Computed values

Ir4Ag3 (Fmmm)
functional: GGA-PBEsol
atomic volume: 15 Å³ per atom

Cu5O8 (F-43m)
functional: MACE-MPA-0 (machine-learned potential)
atomic volume: 11 Å³ per atom

TiTaCoRuAl4 (Pmm2)
functional: r²SCAN
atomic volume: 15 Å³ per atom

CsCaInBr6 (P312)
functional: r²SCAN
atomic volume: 41 Å³ per atom

In6NP4As (R3)
functional: r2SCAN+D3(BJ)-ATM
atomic volume: 24 Å³ per atom

In3Al2P4As (C2)
functional: GGA-PBEsol
atomic volume: 24 Å³ per atom

LiAgHgBr4 (I-4)
functional: HSE
atomic volume: 32 Å³ per atom

MgGa2S2Se2 (P1)
functional: PET-OMAD-S (machine-learned potential)
atomic volume: 23 Å³ per atom

AlSF (P3m1)
functional: r2SCAN+D3(BJ)
atomic volume: 19 Å³ per atom

PdBiSe (P213)
functional: r²SCAN
atomic volume: 23 Å³ per atom

MoNiAs (P-62m)
functional: GGA-PBEsol
atomic volume: 13 Å³ per atom

Cr2InCl6 (P-31m)
functional: GGA-PBEsol
atomic volume: 25 Å³ per atom

Mg2HfTiP3N (C2/m)
functional: r²SCAN
atomic volume: 17 Å³ per atom

NbWPtAl3 (R3m)
functional: r²SCAN
atomic volume: 15 Å³ per atom

Cs2As3 (Fmmm)
functional: vdW-DF3-opt1
atomic volume: 38 Å³ per atom

MgAg2SiTe2S2 (C2)
functional: optB88-vdW
atomic volume: 26 Å³ per atom

CsBr2F (P4/mmm)
functional: r²SCAN
atomic volume: 33 Å³ per atom

BiSb5Se9 (P31m)
functional: rev-vdW-DF2
atomic volume: 28 Å³ per atom

Zr2FePtAs2 (I-42d)
functional: HSE
atomic volume: 18 Å³ per atom

Lu2Te3 (Fddd)
functional: MACE-MPA-0 (machine-learned potential)
atomic volume: 34 Å³ per atom

Cs2CaZn2Se2S2 (C2/m)
functional: r²SCAN
atomic volume: 28 Å³ per atom

SrAgGa6 (P4/mmm)
functional: r²SCAN
atomic volume: 20 Å³ per atom

Sr2ZrTiO6 (I4/m)
functional: r²SCAN
atomic volume: 13 Å³ per atom

Y3Sc2InN6 (Pmm2)
functional: r²SCAN
atomic volume: 13 Å³ per atom